r²SCAN+U run on MoBe2TlF8 (R-3) finished: hole eff. mass (ab plane) = 22 m_e
DFT (r2SCAN) run on GaPdY (Pnma) finished: mean Bader charge on yttrium atoms = 1.70 e, mean Bader charge on palladium atoms = -1.39 e, mean Bader charge on gallium atoms = -0.31 e
DFT (r2SCAN) run on InAgCu2 (Imm2) finished: cell volume per atom = 15.4 Å³/atom
r²SCAN+rVV10 run on Cs8At3Cl4 (C2/m) finished: cell volume per atom = 54.3 Å³/atom